{"compound": "reaction Ru(Me-amd)2* + H* → Ru(Me-amd)* + HMe-amd* on Ru(10-11)", "system": "HMe-amd: N,N'-dimethylacetamidine, Me-amd: N,N'-dimethylacetamidinate", "method": "r2SCAN+rVV10//rev-vdW-DF2", "remark": "this method puts whole depositions too far uphill", "ΔrE for separately adsorbed species [eV]": 0.55}